Calculated properties

HSE06 gives TaWS3Te in #1 a near-Fermi-level density of states (DOS, window half-width ≈ 0.4 eV) of 0.330 states/eV per atom.
r2SCAN+rVV10 gives CoIrCu4In6 in C2/m a near-Fermi-level density of states (DOS, window half-width ≈ 0.4 eV) of 0.333 states/eV per atom.